BEEF-vdW predicts that SrCu3Ge2 (C2/m) has a density of states N(E) averaged over approximately EF ± 0.4 eV of 0.403 states/eV per atom.